Calculated properties

Ni2H (P-3m1) was studied in r²SCAN, where its Ni 3d projected DOS at the Fermi level (states/eV per Ni atom) equals 1.58 and its H 1s projected DOS at the Fermi level (states/eV per H atom) equals 0.033.